Calculated properties

[HSE06 hybrid DFT] P2 Zn1 [P6_3/mmc, #194]: theoretical band gap = 0.00 eV [expt.: P2 Zn1 (β): band gap 1.6 eV (single crystal, direct, forbidden transition, E perpendicular to c, optical absorption)]
[SevenNet-l3i5 (machine-learned potential)] Ba1 Co2 Sn2 [I4/mmm, #139], in the BaIr2Sn2 lattice (remark: without LO-TO splitting): highest Γ-point phonon frequency = 176 cm^-1
[DFT-LDA] C2 Ta1 Zr1 [P4mm, #99], in the TiTaC2 lattice: density of states N(E) averaged over approximately E_F ± 0.4 eV = 0.260 states/eV per atom
[r2SCAN meta-GGA] PbRuTeO6 [P312], +1% biaxial strain in the (0001) plane: largest local magnetic moment (spin contribution) = 1.280 μB, E_strained − E_unstrained = 2.505 meV/atom, mean biaxial stress (tension positive) = 2.810 GPa
[DFT (PBEsol)] C2 Nb3 P2 Ti1 [P3m1, #156]: heat of formation = -0.98 eV per atom
[DFT (PBEsol)] C6 Si5 Sn1 [P31m, #157]: isotropically averaged refractive index n(λ → ∞) = 2.772, birefringence (n_e − n_o) = 0.064
[r²SCAN+D3(BJ)] ZrTiSe2S4 [Pm]: theoretical band gap = 0.61 eV
[DFT (PBEsol)] Li1 Na1 S1 [F-43m, #216]: ε(0) = 7.9
[HSE06 hybrid DFT] ordered Mg0.5Zn0.5Zr [P4/mmm, #123] (remark: doubtful): average Fermi velocity = 3.952 10⁵ m/s
[HISS] ordered Be2Zn0.5Cd0.5Se3 [P1, #1]: effective mass of electrons = 0.36 m_e
[MACE-MPA-0 (machine-learned potential)] NbIrAgPt [Pmmm]: bulk modulus = 225 GPa
[DFT (PBEsol)] Ga6 Hf1 Mg1 [P4/mmm, #123]: density of states N(E) averaged over approximately E_F ± 0.2 eV = 0.349 states/eV per atom, G_Hill = 35.79 GPa, VRH-averaged elastic modulus E = 93.69 GPa, elastic stiffness c11 = 132.2 GPa, elastic stiffness c12 = 55.76 GPa, elastic stiffness c13 = 55.48 GPa